Simulation summary

Task: estimate the DFT-r2SCAN result for Cd2Zn2Se3Te (Pm).
Answer: lowest ω$_{opt}$(Γ) (< 0 if imaginary) 34.65 cm⁻¹

Q: What does DFT-PBEsol give for Ti3V3C2N4 (P3m1)?
A: The lowest ω$_{opt}$(Γ) (< 0 if imaginary) is 120.1 cm⁻¹.

Q: What does DFT-PBEsol give for monoclinic Ni1 Pd8 Ru1 V2 (C2/m) (uniaxial strain ε = +1.6% along [010])?
A: The lowest ω$_{opt}$(Γ) (< 0 if imaginary) is -58.81 cm⁻¹.

Q: What does vdW-DF-cx give for cubic Al1 Hf1 Li1 Pd1 (F$\bar{4}$3m)?
A: The lowest ω$_{opt}$(Γ) (< 0 if imaginary) is 165.7 cm⁻¹.

Task: estimate the DFT-r2SCAN result for hexagonal Al1 Hf1 Ti6 (P$\bar{6}$m2) (-0.5% (0001) biaxial strain).
Answer: lowest ω$_{opt}$(Γ) (< 0 if imaginary) 77.06 cm⁻¹

Task: estimate the DFT-PBEsol result for cubic Ag1 Sc1 Zn2 (F$\bar{4}$3m).
Answer: lowest ω$_{opt}$(Γ) (< 0 if imaginary) 120.5 cm⁻¹, EPC constant λ 0.451 and average distance an electron travels between collisions at room temperature 6.057 nm

Q: What does DFT (LDA) give for tetragonal Ru1 Zn2 (P4/mmm)?
A: The lowest ω$_{opt}$(Γ) (< 0 if imaginary) is 69.90 cm⁻¹.

Task: estimate the rev-vdW-DF2 result for trigonal Ag2 Sn3 (P$\bar{3}$m1).
Answer: lowest ω$_{opt}$(Γ) (< 0 if imaginary) 39.46 cm⁻¹